| Compound | Space group | System | Functional | Result |
|---|---|---|---|---|
| CuZr₃S | #63 | - | DFT (r2SCAN) | formation energy per atom -0.81 eV/atom |
| Pt₃Y₄Si | #25 | - | DFT (r2SCAN) | volume per atom 22.3 A^3/atom |
| InKO₂ | #166 | - | DFT (r2SCAN) | calculated energy gap 2.85 eV |
| NaMg4P3 | R-3m | - | DFT (r2SCAN) | volume per atom 21.3 A^3/atom |
| AgMnF6 | P-1 | - | r²SCAN+U | rigidity modulus 18 GPa; E 45 GPa |
| Ga₈PtHo₂ | #123 | - | DFT (r2SCAN) | volume per atom 18.4 A^3/atom |
| Hf2Ti2N3 | C2/m | dilute Zr solute | DFT (r2SCAN) | enthalpy of dissolution per Zr atom -0.51 eV; enthalpy of solution of Zr at saturation 0.15 eV; ΔV_rel(Zr) 0.9 Å^3 |
| InZr₃N | #63 | I in an interstitial position (Iᵢ) | DFT (r2SCAN) | E_b of one added I atom -5.32 eV; change in cell volume induced by one extra iodine atom 44.0 Å^3; ΔM_tot of the cell on adding one I atom 0.00 μ_B |
| InNaO | #12 | - | optB86b-vdW | mass density 4.84 g/cc; energy above the convex hull of competing phases 71 meV atom⁻¹; density of states at the Fermi level 0.09 per eV per atom |
| LiZnCl3 | Cmc21 | - | the study of doping limits (r²SCAN+rVV10, against HSE06's band edges) | n-type doping limit below the CBM 1.75 eV; E_F − E_V at the p-type doping limit 0.83 eV |
| Gd2GeBr2 | P-3m1 | - | r²SCAN+rVV10 | formation energy per atom -1.64 eV/atom |
| V₅Si₄ | #92 | - | DFT (PBEsol) | net magnetic moment μ 0.00 Bohr magnetons per atom |